{"compound": "In2GaAlAs2P2", "space_group": "Pmm2, no. 25", "system": "superlattice with a 2 + 2 repeat", "method": "DFT (PBE)", "mean distance from P to its 4 nearest neighbours [Å]": 2.500}
{"compound": "In6PNAs4", "space_group": "Pmm2, no. 25", "system": "superlattice with a 1 + 1 repeat", "method": "DFT (PBEsol)", "mean distance from P to its 4 nearest neighbours [Å]": 2.522}